{"formula": "La2Pd6SbP", "sg": "Pmmn", "xc": "r²SCAN", "volume [Å³ per atom]": 20.7}
{"formula": "tetragonal AuAsO4", "sg": "No. 82", "xc": "r²SCAN", "bulk over shear modulus": 1.57, "longitudinal sound speed [km/s]": 3.95, "transverse sound speed [km/s]": 2.32, "mean sound speed [km/s]": 2.57, "Debye temperature [K]": 321, "minimum lattice thermal conductivity [W/(m K)]": 0.84}
{"formula": "monoclinic Y2Sc4Al3N3", "sg": "No. 15", "xc": "r²SCAN", "mean Bader basin volume (Y) [Å³]": 16.2, "mean Bader basin volume (Sc) [Å³]": 10.6, "mean Bader basin volume (Al) [Å³]": 27.3, "mean Bader basin volume (N) [Å³]": 15.0}
{"formula": "Ba4CuAu3", "sg": "Pmm2", "xc": "r²SCAN", "plasma frequency [eV]": 3.65, "rms Fermi velocity [×10⁵ m/s]": 4.90, "resistivity times mean free path [×10⁻¹⁶ Ω m²]": 19.2, "lowest plasma frequency [eV]": 2.64, "highest plasma frequency [eV]": 4.42, "resistivity times mean free path along best axis [×10⁻¹⁶ Ω m²]": 13.5}